PBEsol run on ordered BeTe0.25Se0.75 (space group #215) finished: one-third of the trace of the high-frequency dielectric tensor = 6.556, directionally averaged long-wavelength refractive index = 2.560, refractive index difference ne − no = 0.000
PBEsol run on Li2TaNbO6 (space group R3) finished: one-third of the trace of the high-frequency dielectric tensor = 5.381, directionally averaged long-wavelength refractive index = 2.320, refractive index difference ne − no = 0.004
PBEsol run on Mg4SnSiO8 (space group F-43m) finished: one-third of the trace of the high-frequency dielectric tensor = 3.394
PBEsol run on Al4PSb2As (space group Pmm2) (remark: doubtful) finished: one-third of the trace of the high-frequency dielectric tensor = 10.88, directionally averaged long-wavelength refractive index = 3.299
PBE+D3(BJ) run on ordered W0.5Mo0.5Te2 (space group #8) (remark: doubtful) finished: one-third of the trace of the high-frequency dielectric tensor = 17.48, directionally averaged long-wavelength refractive index = 4.180
PBEsol run on InN4Sc2Y (space group #12) (remark: doubtful) finished: one-third of the trace of the high-frequency dielectric tensor = 9.768
r2SCAN run on ordered ZnSi0.5Ge0.5N2 (space group #4) finished: one-third of the trace of the high-frequency dielectric tensor = 4.944, directionally averaged long-wavelength refractive index = 2.224
PBEsol run on Cd3F2Br4 (space group I4/mmm) finished: one-third of the trace of the high-frequency dielectric tensor = 3.370, directionally averaged long-wavelength refractive index = 1.836
PBE run on Na4O8SSe (space group #22) finished: one-third of the trace of the high-frequency dielectric tensor = 2.349, directionally averaged long-wavelength refractive index = 1.532
PBEsol run on HfMoO5 (space group Pmn21) (remark: doubtful) finished: one-third of the trace of the high-frequency dielectric tensor = 5.429
PBEsol run on Cs4BrCl3 (space group Im-3m) finished: one-third of the trace of the high-frequency dielectric tensor = 3.023, directionally averaged long-wavelength refractive index = 1.739, refractive index difference ne − no = 0.000
PBE run on Cu3S3SeTa (space group #160) finished: one-third of the trace of the high-frequency dielectric tensor = 6.200, directionally averaged long-wavelength refractive index = 2.490
r2SCAN run on BeTe (space group #216) finished: one-third of the trace of the high-frequency dielectric tensor = 6.883, directionally averaged long-wavelength refractive index = 2.623, refractive index difference ne − no = 0.000; vs measured: electronic permittivity = 7 (zinc blende, 298 K, infrared reflection), refractive index = 2.65 (at 589 nm)
PBEsol run on InAl2P2As (space group P3m1) (remark: doubtful) finished: one-third of the trace of the high-frequency dielectric tensor = 9.834
PBEsol run on InGa3N4 (space group P-43m) (remark: doubtful) finished: one-third of the trace of the high-frequency dielectric tensor = 7.191, directionally averaged long-wavelength refractive index = 2.682
PBEsol run on ordered Hf0.5Zr0.25Ti0.25O2 (space group #82) finished: one-third of the trace of the high-frequency dielectric tensor = 5.575, directionally averaged long-wavelength refractive index = 2.361, refractive index difference ne − no = -0.140